Compound & System & Functional & Remark & Result \\
\hline
the reaction MoO2Cl2* → MoOCl2* + O* on Mo(321) precovered with 12.6 NH per nm² & 1.11 nm² cell & harmonic transition-state theory on optB88-vdW//rev-vdW-DF2 & the same calculation in rev-vdW-DF2 missed its lab check on clean surfaces' barriers; the barrier may be far too high, as the path may not begin at the reactant's lowest pose; the layer rearranges into a higher form than its reference, and a lower one may exist; the barrier may be far too high, as the top wasn't joined to the reactant; no saddle, as the path falls straight to the products; may be too fast, as any rise to the separated fragments isn't counted & log10 of the probability of reaction per impinging gas molecule at 300 °C, provided the layer does not block it 0.0 \\
reaction Ni(CH2CHCH2)(Cp)* → Ni(CH2CHCH)(Cp)* + H* on Ni/Si-terminated NiSi(111) precovered with 7.8 Ni per nm² & surface cell area 1.16 nm² & harmonic transition-state theory on RPBE//rev-vdW-DF2 & the barrier may be far too high, as the path may not begin at the reactant's lowest pose; may be too fast, as any rise to the separated fragments isn't counted & log₁₀ of the surface reaction probability per collision from the gas phase at 300 °C 0.0 \\
reaction Ru(cymene)(tmm)* → Ru(cymene)* + tmm* on Ru(0001) precovered with 3.8 NH per nm² & 1.59 nm² cell, cymene: p-cymene, tmm: trimethylenemethane & harmonic transition-state theory on RPBE//rev-vdW-DF2 & the path may rise further; only an estimate, as no saddle converged; may be too fast, as any rise to the separated fragments isn't counted & log10 of the probability of reaction per impinging gas molecule at 300 °C, provided the layer does not block it -30.3 \\
the reaction SiH3N(CH3)2* → SiH2N(CH3)2* + H* on Si-terminated IrSi(011) (axes b < a < c) precovered with 7.6 Cl per nm² & 1.57 nm² cell & harmonic transition-state theory on r2SCAN+rVV10//rev-vdW-DF2 & the same calculation in rev-vdW-DF2 missed its lab check on clean surfaces' barriers; the layer rearranges into a higher form than its reference, and a lower one may exist; any barrier to entering the layer is left out; may be too fast, as any rise to the separated fragments isn't counted & log10 of the probability of reaction per impinging gas molecule at 300 °C, provided the layer does not block it -6.7 \\
Rh(acac)3(ads) → Rh(CH3C(O)CHC(CH2)O)(acac)2(ads) + H(ads) on O-precovered Rh(211) (5.6 O/nm²) & 1.78 nm² cell, acac: acetylacetonate & harmonic transition-state theory on r2SCAN+rVV10//rev-vdW-DF2 & the same calculation in rev-vdW-DF2 missed its lab check on clean surfaces' barriers; any barrier to entering the layer is left out; the slab's lower magnetic state isn't used; may be too fast, as any rise to the separated fragments isn't counted & log10 of the probability of reaction per impinging gas molecule at 300 °C, provided the layer does not block it 0.0 \\
the reaction Sc(Me-amd)Cp2* → Sc(cyclo[CCHCHCHCH])(Me-amd)(Cp)* + H* on Al/Sc-terminated Al3Sc(111) precovered with 2.0 (Cp) per nm² & 2.03 nm² cell, Me-amd: N,N'-dimethylacetamidinate & harmonic transition-state theory on r2SCAN+rVV10//rev-vdW-DF2 & the same calculation in rev-vdW-DF2 missed its lab check on clean surfaces' barriers; any barrier to entering the layer is left out; may be too fast, as any rise to the separated fragments isn't counted & log10 of the probability of reaction per impinging gas molecule at 300 °C, provided the layer does not block it -8.5 \\
the reaction Ir(CH2CHCH2)(CO)3* → Ir(CH2CCH2)(CO)3* + H* on Ir(211) precovered with 7.7 NH per nm² & 1.82 nm² cell & harmonic transition-state theory on optB88-vdW//rev-vdW-DF2 & the same calculation in rev-vdW-DF2 missed its lab check on clean surfaces' barriers; the barrier may be far too high, as the path may not begin at the reactant's lowest pose; may be too fast, as any rise to the separated fragments isn't counted & log10 of the probability of reaction per impinging gas molecule at 300 °C, provided the layer does not block it 0.0 \\
reaction SiHCl3* → SiCl3* + H* on Si-terminated MnP-type RhSi(011) (axes b < a < c) precovered with 3.8 CH2CHCH2 per nm² & surface cell area 1.58 nm² & harmonic transition-state theory on optB88-vdW//rev-vdW-DF2 & the same calculation in rev-vdW-DF2 missed its lab check on clean surfaces' barriers; the layer has a lower arrangement that the search missed; the layer rearranges into a higher form than its reference, and a lower one may exist; any barrier to entering the layer is left out; may be too fast, as any rise to the separated fragments isn't counted; further bonds break past the saddle & log10 of the probability of reaction per impinging gas molecule at 300 °C, provided the layer does not block it -1.6 \\
the reaction Ti(N(CH3)2)4* → Ti(CH3NCH2)(N(CH3)2)3* + H* on Si-terminated C54-TiSi2(111) precovered with 8.8 Cl per nm² & 1.82 nm² cell & harmonic transition-state theory on rev-vdW-DF2 & this method missed its lab check on clean surfaces' barriers; the layer has a lower arrangement that the search missed; the surface itself rearranges; the layer rearranges into a higher form than its reference, and a lower one may exist; may include a further rebuilding of the surface; may be too fast, as any rise to the separated fragments isn't counted & log10 of the probability of reaction per impinging gas molecule at 300 °C, provided the layer does not block it -16.9 \\
reaction CoCp(CO)2* → Co(cyclo[CCHCHCHCH])(CO)2* + H* on Si-terminated CoSi2(111) precovered with 3.4 (Cp) per nm² & surface cell area 1.49 nm² & harmonic transition-state theory on RPBE//rev-vdW-DF2 & the barrier may be far too high, as the path may not begin at the reactant's lowest pose; the surface itself rearranges; the layer rearranges into a higher form than its reference, and a lower one may exist; the search may have missed a lower arrangement of the layer; may be too fast, as any rise to the separated fragments isn't counted & log10 of the probability of reaction per impinging gas molecule at 300 °C, provided the layer does not block it -40.8 \\
the reaction Si3H8* → SiH3SiHSiH3* + H* on Co/Si-terminated CoSi(100) precovered with 3.4 CO per nm² & 1.17 nm² cell & harmonic transition-state theory on optB88-vdW//rev-vdW-DF2 & the same calculation in rev-vdW-DF2 missed its lab check on clean surfaces' barriers; the barrier may be too low, as DFT didn't follow the whole path & log10 of the probability of reaction per impinging gas molecule at 300 °C, provided the layer does not block it 0.0 \\
reaction AlCpI2* → AlI2* + (Cp)* on Al-terminated NiAl(100) & - & harmonic transition-state theory on rev-vdW-DF2 & this method missed its lab check on barriers & log₁₀ of the surface reaction probability per collision from the gas phase at 300 °C 0.0 \\
SiH3CH3* → SiH2CH3* + H* step on PtSi(011) with Si termination, axes b < a < c, and 5.1 F per nm² preadsorbed & surface cell area 1.58 nm² & harmonic transition-state theory on rev-vdW-DF2 & this method missed its lab check on clean surfaces' barriers; any barrier to entering the layer is left out & log10 of the probability of reaction per impinging gas molecule at 300 °C, provided the layer does not block it -3.7 \\
HCN(ads) → CH(ads) + N(ads) on Si-terminated NbSi2(10-12) at an N precoverage of 2.0 nm⁻² & surface cell area 1.53 nm² & harmonic transition-state theory on optB88-vdW//rev-vdW-DF2 & the same calculation in rev-vdW-DF2 missed its lab check on clean surfaces' barriers; the surface itself rearranges; the search may have missed a lower arrangement of the layer; any barrier to entering the layer is left out & log10 of the probability of reaction per impinging gas molecule at 300 °C, provided the layer does not block it 0.0 \\
bond scission step AlH(CH3)2* → Al(CH3)2* + H* on the Al/Ir-terminated (110) facet of IrAl at an initial coverage of 9.8 F* per nm² & surface cell area 1.02 nm² & harmonic transition-state theory on r2SCAN+rVV10//rev-vdW-DF2 & the same calculation in rev-vdW-DF2 missed its lab check on clean surfaces' barriers; the layer has a lower arrangement that the search missed; the saddle has no imaginary mode on a rigid slab; the surface itself rearranges; the layer rearranges into a higher form than its reference, and a lower one may exist; the search may have missed a lower arrangement of the layer; may include a further rebuilding of the surface & log10 of the probability of reaction per impinging gas molecule at 300 °C, provided the layer does not block it 0.0 \\
reaction RhCl3* → RhCl2* + Cl* on Al/Rh-terminated RhAl(110) precovered with 5.9 Cl per nm² & surface cell area 1.01 nm² & harmonic transition-state theory on rev-vdW-DF2 & this method missed its lab check on clean surfaces' barriers; the saddle has no imaginary mode on a rigid slab; any barrier to entering the layer is left out; may be too fast, as any rise to the separated fragments isn't counted & log10 of the probability of reaction per impinging gas molecule at 300 °C, provided the layer does not block it 0.0 \\
the reaction SiH3CH3* → CH3* + SiH3* on Si-terminated NiSi2(111) precovered with 15.6 Si per nm² & 1.15 nm² cell & harmonic transition-state theory on RPBE//rev-vdW-DF2 & - & log₁₀ of the surface reaction probability per collision from the gas phase at 300 °C -22.4 \\
elementary step RuF5* → RuF4* + F* on RuSi(110) (CsCl structure, Ru/Si termination) precovered with 4.1 I nm⁻² & surface cell area 0.97 nm² & harmonic transition-state theory on rev-vdW-DF2 & this method missed its lab check on clean surfaces' barriers; the layer rearranges into a higher form than its reference, and a lower one may exist; no saddle, as the path falls straight to the products; may be too fast, as any rise to the separated fragments isn't counted & log10 of the probability of reaction per impinging gas molecule at 300 °C, provided the layer does not block it 0.0 \\
the reaction AlH(CH3)2* → AlH(CH3)* + CH3* on Al-terminated Al3Ti(110) precovered with 6.4 I per nm² & 1.4 nm² cell & harmonic transition-state theory on rev-vdW-DF2 & this method missed its lab check on clean surfaces' barriers; the layer has a lower arrangement that the search missed; the surface itself rearranges; counts from the reactant's rearranged layer; any barrier to entering the layer is left out & log10 of the probability of reaction per impinging gas molecule at 300 °C, provided the layer does not block it -2.8 \\
the reaction Si2Cl6* → SiCl2SiCl3* + Cl* on Si-terminated tetragonal MoSi2(112) precovered with 4.8 I per nm² & 1.24 nm² cell & harmonic transition-state theory on RPBE//rev-vdW-DF2 & the barrier may be too high, as the path starts above the reactants' lowest state; the surface itself rearranges; the layer rearranges into a higher form than its reference, and a lower one may exist; may be too fast, as any rise to the separated fragments isn't counted & log10 of the probability of reaction per impinging gas molecule at 300 °C, provided the layer does not block it -39.5 \\
the reaction RuCl2(CO)3* → RuCl2(CO)2* + CO* on Al-terminated RuAl(100) precovered with 3.7 C2H5 per nm² & 1.07 nm² cell & harmonic transition-state theory on RPBE//rev-vdW-DF2 & may be too fast, as any rise to the separated fragments isn't counted & log10 of the probability of reaction per impinging gas molecule at 300 °C, provided the layer does not block it -7.6 \\
splitting of surface-bound SiHCl3 into adsorbed SiHCl2 and one chlorine adatom on the silicon-terminated (110) face of Mo3Si precovered with 14.8 fluorine atoms per square nanometer & surface cell area 1.35 nm² & harmonic transition-state theory on optB88-vdW//rev-vdW-DF2 & the same calculation in rev-vdW-DF2 missed its lab check on clean surfaces' barriers; the layer has a lower arrangement that the search missed; the barrier may be too high, as the path starts above the reactants' lowest state; the surface itself rearranges; counts from the reactant's rearranged layer; the top may be too high, as its layer is in a higher form than the reactant's; may include a further rebuilding of the surface; a lower path may have been missed & log10 of the probability of reaction per impinging gas molecule at 300 °C, provided the layer does not block it -33.5 \\
reaction Al(Me-amd)(C2H5)2* → Al(Me-amd)(C2H5)* + C2H5* on Al-terminated θ-CuAl2(001) & Me-amd: N,N'-dimethylacetamidinate & harmonic transition-state theory on rev-vdW-DF2 & this method missed its lab check on barriers; the saddle has no imaginary mode on a rigid slab & log₁₀ of the surface reaction probability per collision from the gas phase at 300 °C -0.3 \\